Calculated properties

With PBEsol, we obtain for hexagonal Ti6AgAl (space group P-6m2, hexagonal) a calculated VBM–CBM gap of 0.0 eV.
Calculations on half-Heusler HfRhSb (space group F-43m) with SevenNet-l3i5+D3(BJ) (machine-learned potential) yield a ΔE_f of -1.0 eV per atom.
With PBEsol, we obtain for orthorhombic CaMgRh2N2 (space group Fmmm, orthorhombic) a DOS near E_F (about ±0.4 eV) of 0.400 states/eV per atom, a shear modulus (VRH average) of 49.24 GPa, an E_Hill of 131.1 GPa, a highest Γ-point phonon frequency of the simulation cell of 897.0 cm⁻¹, an energy of mixing ΔE_mix (reference states: CaRhN and MgRhN, both in space group P42/mmc) of 8.154 meV/atom and a VRH Poisson's ratio of 0.331.
Calculations on La2AuSi (space group Amm2) with r²SCAN yield an electron-phonon interaction constant lambda of 0.831 and an electron MFP at room temperature of 2.459 nm.
With PBEsol, we obtain for monoclinic InGa3Sb2As2 (space group Pm, monoclinic) a ΔE_f of -0.1 eV per atom.
Calculations on trigonal BaSr3Al8 (space group P3m1, trigonal) with r²SCAN yield a cell volume per atom of 24 Å3/atom.
With vdW-DF-cx, we obtain for TaSn3S5Se3 (space group Pm) a calculated VBM–CBM gap of 0.0 eV.
Calculations on Pb2SeTe (space group Pmm2) (+1.6% uniaxial strain along [010]) with GFN1-xTB (tight binding) yield a strain energy E_s of 5.366 meV/atom and a stress along the uniaxial loading direction (positive for tension) of 3.710 GPa.